1. Hf3Ge2 (space group P4/mbm): optB88-vdW (remark: doubtful: it includes the strain energy of another functional's geometry) formation enthalpy -0.65 eV per atom